DFT results

NiPdTe (space group P2$_1$/m) by r²SCAN+rVV10 -> formation energy -0.18 eV/atom
ErY$_2$CuO$_6$ (space group P$\bar{1}$) by r2SCAN -> formation energy -3.09 eV/atom
Ac$_2$SiF$_2$ (space group P$\bar{3}$m1) by r²SCAN+rVV10 -> formation energy -2.68 eV/atom
Al6C5 (space group P-3m1) by r2SCAN -> formation energy -0.02 eV/atom